crystal, space group, functional, remark, net spin moment [μ_B/atom]
vanadium platinum silicide VPtSi, "Pnma, no. 62", r2SCAN, -, 0.00
FeRuIrGa, F-43m, r2SCAN, -, 1.05
barium mercury telluride BaHgTe2, "R-3m, no. 166", r2SCAN+rVV10, -, 0.00
Si6HBr, "R3m, no. 160", optB86b-vdW, -, 0.00
chromium iridium oxide Cr3IrO8, "Cmmm, no. 65", r2SCAN, -, 0.42
lithium aluminum oxide LiAlO2, "C2/m, no. 12", r2SCAN, -, 0.00
Si3B4O12, "Cm, no. 8", r2SCAN, -, 0.00
CuScP2Se6, P31c, PBE, -, 0.00
ordered Cs0.5K0.5Au, "C2/c, no. 15", r2SCAN, -, 0.00
potassium chromium fluoride KCrF3, "P3121, no. 152", PBE+U, -, 0.80
Si, P41212, r2SCAN, -, 0.00
CaGeSi, Cmcm, PBE, -, 0.00
ZrMn2Fe4Ga6 intermetallic, "Immm, no. 71", r2SCAN, -, 1.01
rubidium cadmium antimonide RbCd4Sb3, "Cmcm, no. 63", r2SCAN+rVV10, -, 0.00
uranium osmium silicide U2OsSi, "I4/mmm, no. 139", r2SCAN, -, 0.00
ordered Ga0.5Al1.5O3, "Pc, no. 7", PBE, -, 0.00
AcSCl, "R-3m, no. 166", r2SCAN, -, 0.00
CsTe2O6, "R-3m, no. 166", r2SCAN, -, 0.00
IrSi3P3, "Cm, no. 8", r2SCAN, -, 0.00
LuOF, "Imma, no. 74", r2SCAN, -, 0.00
sodium lanthanum oxide NaLaO2, "I41/amd, no. 141", PBEsol, -, 0.00
GdMg2Tl5 intermetallic, "P4/mmm, no. 123", r2SCAN, -, 0.97
yttrium protactinium oxide YPaO4, "P4/mmm, no. 123", r2SCAN, -, 0.00
PaPo2, "P4/nmm, no. 129", r2SCAN+rVV10, the magnetic order is undecided, 0.57